First-principles data

clean (010)-oriented NiSi surface (Pnma convention, b shorter than a and c), surface Ni atom (bonded to 3 Si, and to O of the adsorbate; level with the adsorbate-free surface's top heavy atom; one of 2 alike) beside reacted O3 (split into O (on Si) and 2 × O (on Ni and Si)), adsorbate coverage of 0.89 per nm²
functional: PBEsol ΔSCF on r²SCAN+rVV10 geometries
remark: its lab check passed, but had no case like this; the thin slab distorts; the surface is metastable, as it has a lower form; other products may be lower
core-level Ni 2p3/2 binding-energy shift (relative to the substrate's own line): -1.14 eV